## single F atom adsorbed on Ag(110)
r²SCAN+rVV10 results
shortest distance to an Ag atom at the most stable adsorption site: 2.27 Å
vertical adatom height in the most favourable adsorption site, referenced to the clean surface's outermost atom: 1.03 Å
Bader partial charge at the energetically preferred site: -0.74 e
abs(m_s) of the adatom from Hirshfeld partitioning, lowest-energy adsorption site: 0.00 μ_B